Simulation summary

Crystal	Symmetry	System	Method	Remark	²⁷Al isotropic hyperfine coupling constant [MHz]	²⁷Al anisotropic hyperfine constant b (A∥ = a + 2b) [MHz]
sapphire (aluminum oxide)	-	aluminum vacancy, charge +2, spin 3/2, about C1 symmetry, nucleus: Al with 6 O at 1.82 to 1.99 Å, 1.94 Å from the atom with the most spin	DD-PBE0 on HSE06 geometries	a lower, rearranged state exists; the state is in doubt; the isotropic part lacks core polarization	-8.06	0.47
wurtzite AlN	P63mc	O on N's site next to a vacancy of Al, charge 0, spin 1, about Cs symmetry, nucleus: Al with 4 N at 1.87 to 1.89 Å, 1.87 Å from the atom with the most spin, mean of 2 alike, the higher in isotropic coupling's size of 2 such	r2SCAN on HSE06 geometries	the isotropic part lacks core polarization	-13.8	0.51